Simulation summary

[rev-vdW-DF2] PtTe, freestanding sheet, bilayer, parallel stacking, Te over Pt: work function Φ = 4.82 eV
[PBE+D3(BJ)] NbSe2, freestanding sheet, bilayer, 0° twist, Se atop Se: work function Φ = 5.55 eV